DFT results

Compound & Space group & Method & Result \\
\hline
YAu2ZnGa2 & P-3m1 & r2SCAN & minimum gold–gallium bond distance d_min 2.53 Å; minimum gold–zinc bond distance d_min 2.87 Å; minimum yttrium–gallium bond distance d_min 3.13 Å \\
Nb2La3N5Se2 & I4/mmm & r2SCAN & Bader partial charge averaged over La sites 1.93 e; Bader partial charge averaged over Nb sites 2.41 e; Bader partial charge averaged over N sites -1.64 e; Bader partial charge averaged over Se sites -1.21 e \\